Within revTPSS, PbInTi₄N₂ (P6̄m2) (-1.2% biaxial strain parallel to (0001)) is found to have a density of states within about 0.2 eV of the Fermi level of 0.712 states/eV per atom.